DFT results

HfSn$_2$Se$_6$ (hafnium tin selenide), 2D sheet by PBEsol → electron affinity χ 5.74 eV
SnZnO2 (P-1), (001) surface, 13.3 Å film by LDA → electron affinity χ 4.15 eV
LaRhGeO (P4/nmm), (100) surface, 8.2 Å film by GAM → electron affinity χ 3.46 eV
LaCu$_2$InO$_4$ (lanthanum copper indium oxide) (P$\bar{3}$m1), (11$\bar{2}$0) surface plane, slab thickness = 9.0 Å by HSE12s+SOC → electron affinity χ 2.84 eV